Computed values

With r2SCAN+rVV10//rev-vdW-DF2, we obtain for the reaction H2* → 2 H* on Rh(211) precovered with 2.2 acac per nm² (1.78 nm² cell, acac: acetylacetonate) (remark: the same calculation in rev-vdW-DF2 missed its lab check on clean surfaces' barriers; it may split as it lands; the slab's lower magnetic state isn't used) a forward activation barrier from the adsorbed reactant of 0.01 eV.
Calculations on CH$_{3}$OH(a) → CH$_{3}$(a) + OH(a) on the iridium (100) surface with rev-vdW-DF2 (remark: this method missed its lab check) yield a forward activation barrier from the adsorbed reactant of 1.56 eV and a transition-state level on the energy profile, with the gas-phase reactant as zero of 0.80 eV.